Calculated properties

[r2SCAN+rVV10] Fr₂Te (space group Pnma, no. 62), (001) surface: IP = 3.03 eV
[r2SCAN meta-GGA] Na₂SnSr (space group Pmmn, no. 59), (011) surface: IP = 2.43 eV
[r2SCAN meta-GGA] H₇LaMg₂ (space group P4₁2₁2, no. 92), (100) surface: IP = 5.18 eV
[r2SCAN meta-GGA] GeSi2H (space group P-1), (110) surface: IP = 4.93 eV
[r2SCAN meta-GGA] La₂O₆TiV (space group C2/m, no. 12), (111) surface: IP = 3.18 eV
[r2SCAN meta-GGA] alpha-rhodium(III) oxide, (01-12) surface: IP = 5.02 eV
[r2SCAN+rVV10] cesium telluride (space group I-42d, no. 122), (100) surface: IP = 2.95 eV; vs observed: Cs2Te (Pnma): ionisation energy = 3.5 eV (photoemission threshold)
[r2SCAN+D4] LiCdBi (space group F-43m), (110) surface: IP = 3.89 eV
[r2SCAN+rVV10] cubic cesium antimonide, (111) surface: IP = 1.67 eV; vs observed: Cs3Sb (phase not stated): ionisation energy = 2.05 eV (intrinsic photoelectric threshold)
[r2SCAN meta-GGA] Hf₂MgO₅ (space group Cmcm, no. 63), (110) surface: IP = 6.79 eV
[r2SCAN+U] alpha-MnO₅Te₂, (110) surface: IP = 5.86 eV
[r2SCAN+U] O₆TaTi₂ (space group C2/m, no. 12), (11-1) surface: IP = 4.54 eV
[r2SCAN+U+rVV10] MgMnSiO4 (space group Pnma), (100) surface: IP = 4.58 eV
[r2SCAN+rVV10] BrSbTe (space group Pnma, no. 62), (101) surface: IP = 5.71 eV
[r2SCAN+rVV10] Sr3Sn2S7 (space group Pbam), (100) surface: IP = 5.86 eV
[r2SCAN meta-GGA] HgZnO2 (space group R-3m), (01-12) surface: IP = 5.34 eV
[r2SCAN meta-GGA] copper molybdate-III, (010) surface: IP = 8.28 eV
[r2SCAN meta-GGA] BaHgRbSb (space group P4/nmm, no. 129), (101) surface: IP = 2.94 eV
[r2SCAN meta-GGA] Ca₃O₆Sc₂ (space group R-3c, no. 167), (11-20) surface: IP = 4.32 eV
[r2SCAN meta-GGA] CaSiO3 (space group R-3), (11-20) surface: IP = 6.23 eV
[r2SCAN meta-GGA] As₂Cs₂Ni (space group Pmma, no. 51), (001) surface, non-spin-polarized: IP = 1.36 eV
[r2SCAN meta-GGA] Cu₄O₈Ti₃ (space group P2/m, no. 10), (12-1) surface: IP = 4.13 eV
[r2SCAN meta-GGA] HgLiNaO₂ (space group P4/nmm, no. 129), (001) surface: IP = 4.03 eV
[r2SCAN meta-GGA] NaSbF6 (space group R-3), (01-12) surface: IP = 10.53 eV